Computed values

We ran rev-vdW-DF2//r²SCAN+rVV10 on the reaction Ru(PhEt)(Et-chd) → Ru(PhEt)* + Et-chd (Ru(PhEt)(Et-chd) = (1-ethyl-1,4-cyclohexadiene)(ethylbenzene)ruthenium) at a full inhibitor layer of (dimethylamino)trimethylsilane (bound by SiMe3(NMe2) + H* → SiC3H9* + C2H7N; 2.8 per nm²) on amorphous SiO2 with 4.1 OH per nm² (1.45 nm² cell) (remark: not checked against measurements; a higher saddle may lie on the way; crowded by its periodic images; from a constrained structure, not a true saddle; one patch of a glass that a learned potential made; the constraint may raise the top; the slab has a lower form; the top is only rough) and found that its Ea from the adsorbed state is 4.37 eV.
We ran LDA on h-AlN (layers fixed flat) with 8.33% B on the cation sublattice in fully substituted c-axis columns (Al44B4N48 supercell, cell shape and volume relaxed to zero stress) (remark: not checked against measurements) and found that its lattice parameter a is 3.207 Å and its unit-cell dimension along the c axis is 4.154 Å.
When an intact O2 molecule in the interstitial space of amorphous In–Ga–Zn oxide (In/Ga/Zn = 3/2/1) (charge -2, as a peroxide ion, with O bonded to Zn at 2.18 Å, In at 2.25 Å, In at 2.28 Å, and O bonded to Ga at 1.97 Å, Ga at 2.31 Å) is calculated with r2SCAN (remark: a learned potential made the glass), the O–O bond distance is 1.471 Å, the maximum harmonic wavenumber ν̃_max of the defect atoms, host held fixed is 896 1/cm and the average partial charge of that oxygen from Bader analysis is -0.72 e.
When a wurtzite GaN(0001) thin film sandwiched between WSi2(110) electrodes under short-circuit conditions (8 cation planes thick, tetragonal WSi2 strained to fit the film, abrupt single-domain model) is calculated with PBEsol on r²SCAN+rVV10 geometries (remark: not checked against measurements; the electrode is strained by up to 6.1%; an electrode reconstructed; a band edge may be pinned at the Fermi level), the out-of-plane electric field Ez inside the film (negative if antiparallel to P) is 4.6 MV/cm.